C15 TaCr<sub>2</sub> by LAK => density of states within about 0.2 eV of the Fermi energy 0.782 states/eV per atom